[r2SCAN with a full core hole] amorphous Ga-Zn mixed oxide with a molar Ga-to-Zn ratio of 2:1, O atom (neighbours Ga at 1.84 Å (which has 4 O), Ga at 1.87 Å (4 O), Ga at 2.05 Å (5 O), Zn at 2.37 Å (6 O)), non-defective cell, melt-quench realization 3, spectrum broadened by 1 eV, photon energies calibrated using the experimental ZnO peak (remark: such values missed their lab check; a learned potential made the glass): E_onset (O K-edge, σ = 0.25 Mb) = 533.00 eV, center of mass of the O K-edge XAS spectrum between 528 and 548 eV = 538.70 eV, O K-edge XAS peak position (1st of 2 peaks) = 534.9 eV, energy position of oxygen K-edge XANES peak 2 of 2 = 539.9 eV
[r2SCAN with half a core hole] amorphous In-Ga-Zn-O (In:Ga:Zn = 1:3:6), hydroxyl's O at interstitial H (charge +1) (remark: such values missed their lab check; a learned potential made the glass; some sites aren't minima in HSE06; some sites include a lasting rearrangement of the glass): ⟨E_onset⟩ of O K-edge XAS over the 3 sites bound to 1 In and 1 Zn (σ = 0.25 Mb, 1 eV smearing, energy scale set by the measured ZnO peak) = 533.17 eV, ⟨E_onset⟩ of O K-edge XAS over the 6 sites bound to 1 In and 2 Zn (σ = 0.25 Mb, 1 eV smearing, energy scale set by the measured ZnO peak) = 533.37 eV, O K-edge onset for O bonded to 3 Zn (σ = 0.25 Mb, 1 eV broadening, calibrated to expt. ZnO peak, avg. of 8 sites) = 533.91 eV, centre of gravity of the oxygen K-edge absorption spectrum over 528–548 eV, with 1 eV broadening and calibration to the measured peak of ZnO, averaged across 31 sites = 540.23 eV, O K-edge absorption centroid (528–548 eV, 1 eV broadening, calibrated to the measured ZnO peak, minimum over 31 sites) = 539.72 eV, center of gravity of the O K-edge absorption spectrum between 528 and 548 eV (broadened by 1 eV, calibrated against the measured peak of ZnO, highest of 31 sites) = 540.67 eV
[r2SCAN with a full core hole] amorphous Ga-Zn mixed oxide with a molar Ga-to-Zn ratio of 1:1, O atom (neighbours Ga at 1.93 Å (which has 5 O), Ga at 1.95 Å (4 O), Zn at 2.01 Å (4 O), Zn at 2.22 Å (4 O); 2.64 Å from the defect) at an O vacancy (charge 0; the missing O was bonded to 1 Ga and 3 Zn; nearest metals Zn at 1.4 Å, Zn at 1.8 Å, Zn at 2.1 Å, Ga at 2.2 Å and Ga at 3.5 Å), 1 eV line broadening, absolute energy scale set by the measured peak of ZnO (remark: such values missed their lab check; a learned potential made the glass): E_onset (O K-edge, σ = 0.25 Mb) = 532.15 eV, center of mass of the O K-edge XAS spectrum between 528 and 548 eV = 539.08 eV, O K-edge XAS peak position (1st of 3 peaks) = 534.0 eV, energy position of oxygen K-edge XANES peak 2 of 3 = 539.8 eV, energy of the 3rd of 3 absorption maxima at the oxygen K edge = 542.7 eV
[r2SCAN with half a core hole] amorphous In-Zn mixed oxide with a molar In-to-Zn ratio of 1:3, O atom (neighbours Zn at 1.92 Å (which has 4 O), Zn at 1.93 Å (4 O), In at 2.06 Å (5 O), Zn at 2.32 Å (4 O); 3.52 Å from the defect) at an O vacancy (charge +2; the missing O was bonded to 2 In and 1 Zn; nearest metals In at 2.4 Å, In at 2.4 Å, Zn at 2.7 Å, Zn at 3.0 Å and Zn at 3.4 Å), 1 eV line broadening, absolute energy scale set by the measured peak of ZnO (remark: such values missed their lab check; a learned potential made the glass): E_onset (O K-edge, σ = 0.25 Mb) = 531.52 eV, center of mass of the O K-edge XAS spectrum between 528 and 548 eV = 538.74 eV, O K-edge XAS peak position (1st of 3 peaks) = 534.4 eV, energy position of oxygen K-edge XANES peak 2 of 3 = 537.0 eV, energy of the 3rd of 3 absorption maxima at the oxygen K edge = 540.3 eV
[LAK with a full core hole on r2SCAN geometries] amorphous In-Ga oxide (In:Ga = 1:5), O atom (neighbours Ga at 1.90 Å (which has 4 O), Ga at 1.93 Å (4 O), Ga at 1.97 Å (4 O); 1.5 Å from the defect) at an O vacancy (charge +2; the missing O was bonded to 3 Ga; nearest metals Ga at 1.4 Å, Ga at 2.2 Å, Ga at 2.4 Å, Ga at 3.4 Å and Ga at 3.5 Å), 1 eV broadening, energy scale calibrated to ZnO's measured peak (remark: such values missed their lab check; a learned potential made the glass; the structure isn't a minimum in HSE06; includes a lasting rearrangement of the glass): E_onset (O K-edge, σ = 0.25 Mb) = 532.63 eV, center of mass of the O K-edge XAS spectrum between 528 and 548 eV = 538.44 eV, O K-edge XAS peak position (1st of 2 peaks) = 535.2 eV, energy position of oxygen K-edge XANES peak 2 of 2 = 545.9 eV
[LAK with a full core hole on r2SCAN geometries] a-InGaZnO₄ (cooling rate 270 K/ps), O atom (of those within 4 Å) whose 1s level changes most at an O vacancy (charge 0) (remark: such values missed their lab check; a learned potential made the glass; some sites may ionize in a larger cell; some sites aren't minima in HSE06; some sites include a lasting rearrangement of the glass): ⟨E_onset⟩ of O K-edge XAS over the 3 sites bound to 2 In and 2 Zn (σ = 0.25 Mb, 1 eV smearing, energy scale set by the measured ZnO peak) = 531.36 eV, O K-edge onset for O bonded to 3 In (σ = 0.25 Mb, 1 eV broadening, calibrated to expt. ZnO peak, avg. of 4 sites) = 530.88 eV, mean O K-edge absorption onset over the 3 sites bonded to 1 In, 1 Ga and 1 Zn (cross-section threshold 0.25 Mb, 1 eV broadening, calibrated to the measured ZnO peak) = 531.19 eV, centre of gravity of the oxygen K-edge absorption spectrum over 528–548 eV, with 1 eV broadening and calibration to the measured peak of ZnO, averaged across 32 sites = 538.44 eV, O K-edge absorption centroid (528–548 eV, 1 eV broadening, calibrated to the measured ZnO peak, minimum over 32 sites) = 537.86 eV, center of gravity of the O K-edge absorption spectrum between 528 and 548 eV (broadened by 1 eV, calibrated against the measured peak of ZnO, highest of 32 sites) = 538.93 eV
[r2SCAN with half a core hole] amorphous In-Ga mixed oxide with a molar In-to-Ga ratio of 2:1, O atom (neighbours Ga at 1.92 Å (which has 5 O), In at 2.09 Å (5 O), In at 2.18 Å (6 O)), non-defective cell, melt-quench realization 4, spectrum broadened by 1 eV, photon energies calibrated using the experimental ZnO peak (remark: such values missed their lab check; a learned potential made the glass): E_onset (O K-edge, σ = 0.25 Mb) = 531.31 eV, center of mass of the O K-edge XAS spectrum between 528 and 548 eV = 538.53 eV, O K-edge XAS peak position (1st of 2 peaks) = 535.0 eV, energy position of oxygen K-edge XANES peak 2 of 2 = 538.8 eV
[r2SCAN with half a core hole] amorphous In-Ga-Zn-O (In:Ga:Zn = 2:1:3), O atom (of a hydroxyl; neighbours Zn at 2.01 Å (which has 5 O), Zn at 2.01 Å (4 O), Zn at 2.02 Å (4 O); H at 0.971 Å; 0.97 Å from the defect) at interstitial H (charge +1; as a hydroxyl; nearest metals Zn at 2.2 Å, Zn at 2.4 Å, Zn at 2.4 Å, Zn at 2.5 Å and Zn at 3.2 Å), 1 eV line broadening, absolute energy scale set by the measured peak of ZnO (remark: such values missed their lab check; a learned potential made the glass; includes a lasting rearrangement of the glass): E_onset (O K-edge, σ = 0.25 Mb) = 533.87 eV, center of mass of the O K-edge XAS spectrum between 528 and 548 eV = 540.50 eV, O K-edge XAS peak position (1st of 2 peaks) = 535.8 eV, energy position of oxygen K-edge XANES peak 2 of 2 = 539.2 eV
[LAK with a full core hole on r2SCAN geometries] amorphous In-Zn mixed oxide with a molar In-to-Zn ratio of 2:1, O atom (neighbours In at 2.07 Å (which has 5 O), In at 2.10 Å (5 O), In at 2.13 Å (5 O); 2.63 Å from the defect) at an O vacancy (charge 0; the missing O was bonded to 3 In and 1 Zn; nearest metals In at 1.6 Å, In at 2.1 Å, In at 2.4 Å, Zn at 2.7 Å and In at 3.7 Å), 1 eV line broadening, absolute energy scale set by the measured peak of ZnO (remark: such values missed their lab check; a learned potential made the glass; it may ionize in a larger cell): E_onset (O K-edge, σ = 0.25 Mb) = 531.27 eV, center of mass of the O K-edge XAS spectrum between 528 and 548 eV = 538.26 eV, O K-edge XAS peak position (1st of 3 peaks) = 532.8 eV, energy position of oxygen K-edge XANES peak 2 of 3 = 536.9 eV, energy of the 3rd of 3 absorption maxima at the oxygen K edge = 546.9 eV
[r2SCAN with half a core hole] Ga₂O₃ with an amorphous structure, O atom (of a hydroxyl; neighbours Ga at 1.83 Å (which has 4 O), Ga at 1.94 Å (4 O); H at 1.006 Å; 1.01 Å from the defect) at interstitial H (charge +1; as a hydroxyl; nearest metals Ga at 2.3 Å, Ga at 2.4 Å, Ga at 2.4 Å, Ga at 2.5 Å and Ga at 2.9 Å), 1 eV line broadening, absolute energy scale set by the measured peak of ZnO (remark: such values missed their lab check; a learned potential made the glass): E_onset (O K-edge, σ = 0.25 Mb) = 534.28 eV, center of mass of the O K-edge XAS spectrum between 528 and 548 eV = 540.90 eV, energy of the absorption maximum in the single-peaked O K-edge spectrum = 540.7 eV
[r2SCAN with half a core hole] amorphous In-Ga-Zn-O (In:Ga:Zn = 1:4:1), O atom (neighbours Ga at 1.83 Å (which has 4 O), Ga at 1.97 Å (5 O), In at 2.16 Å (5 O); 3.82 Å from the defect) at an O vacancy (charge 0; the missing O was bonded to 1 Ga and 2 Zn; nearest metals Zn at 1.5 Å, Ga at 1.7 Å, Zn at 1.9 Å, Ga at 3.2 Å and In at 3.6 Å), 1 eV line broadening, absolute energy scale set by the measured peak of ZnO (remark: such values missed their lab check; a learned potential made the glass; includes a lasting rearrangement of the glass): E_onset (O K-edge, σ = 0.25 Mb) = 532.04 eV, center of mass of the O K-edge XAS spectrum between 528 and 548 eV = 538.92 eV, O K-edge XAS peak position (1st of 2 peaks) = 534.7 eV, energy position of oxygen K-edge XANES peak 2 of 2 = 536.6 eV
[r2SCAN with half a core hole] amorphous In-Zn mixed oxide with a molar In-to-Zn ratio of 1:2, O atom (of a hydroxyl; neighbours Zn at 1.92 Å (which has 4 O), Zn at 2.02 Å (4 O), In at 2.34 Å (6 O); H at 1.031 Å; 1.03 Å from the defect) at interstitial H (charge +1; as a hydroxyl; nearest metals Zn at 2.3 Å, Zn at 2.4 Å, Zn at 2.5 Å, In at 2.6 Å and Zn at 2.7 Å), 1 eV line broadening, absolute energy scale set by the measured peak of ZnO (remark: such values missed their lab check; a learned potential made the glass; includes a lasting rearrangement of the glass): E_onset (O K-edge, σ = 0.25 Mb) = 533.47 eV, center of mass of the O K-edge XAS spectrum between 528 and 548 eV = 540.07 eV, O K-edge XAS peak position (1st of 2 peaks) = 536.0 eV, energy position of oxygen K-edge XANES peak 2 of 2 = 541.1 eV
[r2SCAN with a full core hole] amorphous In-Ga-Zn-O (In:Ga:Zn = 3:1:1), O atom (neighbours In at 2.14 Å (which has 6 O), In at 2.20 Å (6 O), In at 2.20 Å (5 O), In at 2.24 Å (6 O)), non-defective cell, melt-quench realization 6, spectrum broadened by 1 eV, photon energies calibrated using the experimental ZnO peak (remark: such values missed their lab check; a learned potential made the glass): E_onset (O K-edge, σ = 0.25 Mb) = 531.87 eV, center of mass of the O K-edge XAS spectrum between 528 and 548 eV = 537.89 eV, O K-edge XAS peak position (1st of 3 peaks) = 533.6 eV, energy position of oxygen K-edge XANES peak 2 of 3 = 536.3 eV, energy of the 3rd of 3 absorption maxima at the oxygen K edge = 538.6 eV